First-principles data

Cs4IrO4 (space group C2/m, monoclinic), (010) surface, 10.0 Å thick film by DFT (PBEsol) => workfunction 2.76 eV